{"compound": "intermetallic Sc16RhAl47", "space_group": "I4/mmm", "method": "r²SCAN", "modulus of rigidity (G) [GPa]": 80, "Young's modulus E [GPa]": 188}
{"compound": "Zr4NbC5 (zirconium niobium carbide)", "space_group": "R-3m", "method": "r²SCAN", "modulus of rigidity (G) [GPa]": 184, "Young's modulus E [GPa]": 442}
{"compound": "W2FeB2 (tungsten iron boride)", "space_group": "P4/mbm", "method": "r²SCAN", "modulus of rigidity (G) [GPa]": 199, "Young's modulus E [GPa]": 495}
{"compound": "Ni2ZnB (nickel zinc boride)", "space_group": "C2/m", "method": "r²SCAN", "modulus of rigidity (G) [GPa]": 75, "Young's modulus E [GPa]": 199}
{"compound": "intermetallic Nb5Mo", "space_group": "P4/mmm", "method": "r²SCAN", "modulus of rigidity (G) [GPa]": 37, "Young's modulus E [GPa]": 105}
{"compound": "intermetallic Y3Zn2Al", "space_group": "P-3m1", "method": "r²SCAN+rVV10", "modulus of rigidity (G) [GPa]": 43, "Young's modulus E [GPa]": 107}
{"compound": "intermetallic ZrNbCu", "space_group": "P4/nmm", "method": "r²SCAN", "modulus of rigidity (G) [GPa]": 48, "Young's modulus E [GPa]": 130}
{"compound": "intermetallic NbNi4", "space_group": "Imma", "method": "r²SCAN", "modulus of rigidity (G) [GPa]": 73, "Young's modulus E [GPa]": 199}
{"compound": "Sr2MoO5", "space_group": "P1", "method": "r²SCAN+U", "modulus of rigidity (G) [GPa]": 31, "Young's modulus E [GPa]": 78}
{"compound": "Zr3C2 (zirconium carbide)", "space_group": "C2/m", "method": "r²SCAN", "modulus of rigidity (G) [GPa]": 114, "Young's modulus E [GPa]": 279}
{"compound": "BaW2O6 (barium tungsten oxide)", "space_group": "C2/m", "method": "r²SCAN", "modulus of rigidity (G) [GPa]": 43, "Young's modulus E [GPa]": 114}
{"compound": "PbHg2I6 (lead mercury iodide)", "space_group": "C2/c", "method": "r²SCAN+rVV10", "modulus of rigidity (G) [GPa]": 6, "Young's modulus E [GPa]": 16}